Calculations on a system of two uncharged P atoms in free space (lowest state identified, atoms colliding head-on, vs. initial relative kinetic energy) with scalar-relativistic MP2 (remark: not checked against measurements) yield a distance of closest approach (at 1 eV) of 1.487 Å, a distance of closest approach (at 3 eV) of 1.441 Å, a distance of closest approach (at 10 eV) of 1.331 Å, a distance of closest approach (at 30 eV) of 1.157 Å, a distance of closest approach (at 100 eV) of 0.878 Å and a distance of closest approach (at 300 eV) of 0.626 Å. With r2SCAN meta-GGA, we obtain for interstitial H in amorphous In-Ga-Zn oxide (In:Ga:Zn = 1:4:1) (mean over O sites bonded to 2 Ga + 2 Zn) (remark: a learned potential made the glass; not checked against measurements) an energy relative to the average O site (charge +1) of 0.10 eV. With RPBE//rev-vdW-DF2, we obtain for the elementary step Al(CH<sub>3</sub>)<sub>2</sub>Cl* + IrF<sub>6</sub>* → Al(CH<sub>3</sub>)<sub>2</sub>ClF* + IrF<sub>5</sub>* on Al/Ir-terminated IrAl(110) (remark: this method puts whole depositions too far uphill; the surface itself rearranges) a reaction energy (each species adsorbed separately) of -2.44 eV. With r2SCAN+rVV10, we obtain for the etch step ClF3(g) → Cl (on 1 Al and 2 Ru) + F (on 1 Al and 2 Ru) + F (on 1 Ru) + F (on 2 Al) (ClF3 breaking its Cl-F bond) on bare RuAl(110) surface (surface area of 1.00 nm² per cell) (remark: not checked against measurements; r2SCAN+rVV10's magnetism here may be an artefact) a reaction energy (from the separated reactants to the product) of -10.35 eV. Calculations on interstitial H in a non-crystalline In-Ga-Zn mixed oxide (In:Ga:Zn = 5:1:6 by moles of metal) (q = +1, O–H group with O–In = 2.16 Å, O–Zn = 2.16, 2.18 Å, H···O = 2.38 Å to the next O) with r2SCAN meta-GGA (remark: a learned potential made the glass; this method's wavenumbers just missed their lab check) yield a harmonic O-H stretch wavenumber of 3724 cm-1, a O-H bond length of 0.966 Å and a Bader charge of H of 0.56 e. Calculations on an O atom (bonded to 4 In; 2.87 Å from the defect) at an O vacancy holding two H (charge 0; as two H on metals; the missing O was bonded to 4 In; nearest metals In at 2.0 Å, In at 2.1 Å, In at 2.9 Å, In at 3.2 Å and In at 3.6 Å) in a-In<sub>2</sub>O<sub>3</sub> with r2SCAN meta-GGA (remark: not checked against measurements; a learned potential made the glass; the structure isn't a minimum in HSE06; with the core hole its sign may differ) yield an initial-state O 1s binding-energy shift (relative to its element's mean in the defect-free film) of 0.56 eV and an initial-state O 1s binding-energy shift (relative to the same atom without the defect) of 0.31 eV. Calculations on rutile TiO<sub>2</sub> with 1 Ti replaced by Mg and 2 by Ta in a supercell of 8 formula units (most stable arrangement identified, unstressed, Imm2 (No. 44)) with DD-PBE0 on r2SCAN+rVV10 geometries (remark: not checked against measurements) yield a computed band gap of 3.44 eV. Calculations on the ligand transfer O* + SOCl2 → O-SOCl* + Cl*, which hands Cl to a top Cu atom (originally bonded to 1 O) on bare Cu<sub>2</sub>O(111) surface (surface area of 1.24 nm² per cell) with r2SCAN+rVV10 (remark: not checked against measurements; a higher saddle may lie on the way; a lower path may exist; its electronic state is in doubt; the path was followed in a higher electronic state; the saddle covers only a later part of the step; the saddle may be that of another motion) yield an activation barrier (from the start of the path) of 0.39 eV. With harmonic transition-state theory on rev-vdW-DF2, we obtain for the reaction CCHCHCC* → CHCC* + CHC* on Mo(110) (remark: this method missed its lab check on barriers) a log10 of the forward rate constant in s⁻¹ (200 °C) of 2.7, a log10 of the forward rate constant in s⁻¹ (300 °C) of 4.6, a log10 of the forward rate constant in s⁻¹ (400 °C) of 5.9 and a log10 of the backward rate constant in s⁻¹ (300 °C, per site at unit coverages) of 0.9. With rev-vdW-DF2//r2SCAN+rVV10, we obtain for the reaction [C4H11NSi]H* + RuO4 → [C4H11NSi]ORuO2(OH)* at a full inhibitor layer of bis(dimethylamino)dimethylsilane (bound by SiMe2(NMe2)2 + H* → SiC4H12N* + C2H7N; 0.7 per nm²) on methylated amorphous SiO2 (a model of SiOCH), with 2.8 Si-CH3 and 1.4 OH per nm² (1.45 nm² cell) (remark: not checked against measurements; one patch of a glass that a learned potential made; the slab may have a lower form) a transition-state energy (relative to the separated reactants) of -0.14 eV, an activation barrier (from the adsorbed state) of 0.27 eV and a reaction energy (from the separated reactants to the adsorbed products) of -1.20 eV. Calculations on a surface F atom (bonded to 2 Hf; 0.5 Å below the adsorbate-free surface's top heavy atom) beside intact adsorbed SiMe3(NMe2) on fluorinated (-111) surface of monoclinic HfO<sub>2</sub> with 18.3 F atoms per nm² (surface coverage 0.76 nm⁻²) with r2SCAN on r2SCAN+rVV10 geometries (remark: the surface is metastable, as it has a lower form; a bond of the surface opens) yield a Bader charge of F (ground state) of -0.75 e and a Bader charge of F (with the core hole, counting its charge) of -0.01 e. Calculations on anatase TiO2 with 2 Nd for Ti and 1 O vacancy in 16 formula units (lowest arrangement found, stress-free, space group P1, the ideal anatase cell's axes a ≤ b) with GGA-PBEsol (remark: the same calculation in r2SCAN+rVV10 missed its lab check; the cell is polar, so this may be a frozen ferroelectric's response) yield a soft-mode frequency along a of 256 cm-1, a soft-mode frequency along b of 238 cm-1, a soft-mode frequency along c of 327 cm-1, a soft-mode share of the ionic permittivity along a of 0.15, a soft-mode share of the ionic permittivity along b of 0.25 and a soft-mode share of the ionic permittivity along c of 0.07. With PBE0-D3(BJ), we obtain for the gas-phase reaction Cr(PF3)3 → Cr(PF3)2 + PF3 (remark: this method missed its lab check; a ground state's spin is unsure) a bond dissociation enthalpy at 298 K of 110.4 kJ/mol and a reaction entropy at 298 K and 1 bar of 156 J/(mol K). Calculations on C at the Σ11 (113)[1-10] symmetric tilt grain boundary in fcc Ir (interstitial, 2.72 solute atoms per nm²) with LAK + Landauer transport (remark: the same calculation in r2SCAN missed its lab check on pure metals' clean boundaries) yield a specific resistance added to the clean boundary's of 0.062 fΩ m², a specific resistance of 0.363 fΩ m², a mean electron reflection probability of 42.1 % and a Landauer conductance per area of 1.160 ×10¹⁵ S/m². With r2SCAN meta-GGA, we obtain for O-vacancy defect near the interface of an amorphous SiO<sub>2</sub> film on amorphous InGaZnO<sub>4</sub> (model #2) (depth 4.2 Å in a-InGaZnO<sub>4</sub> from interface 1, site with 3 Ga bonds, Fermi level at the a-InGaZnO<sub>4</sub> valence-band maximum, referenced to O<sub>2</sub> molecules) (remark: one site in one model; not checked against measurements) a formation energy (charge +1) of 3.36 eV and a formation energy (charge 0) of 4.61 eV. Calculations on a Zn atom (neighbours O at 1.94, 1.95 and 2.01 Å; nearest metal Ga at 2.90 Å; 1.91 Å from the defect) at an O vacancy (charge +1; the missing O was bonded to 2 Ga and 2 Zn; nearest metals Ga at 1.6 Å, Zn at 1.9 Å, Zn at 2.4 Å, Ga at 2.4 Å and Zn at 3.5 Å) in a-InGaZnO<sub>4</sub> with HSE06 on r2SCAN geometries (remark: a learned potential made the glass; this form is never the stable one in HSE06) yield a net s spin on the atom (in its PAW sphere) of 0.047 electrons, a net p spin on the atom (in its PAW sphere) of 0.048 electrons and a net d spin on the atom (in its PAW sphere) of 0.008 electrons.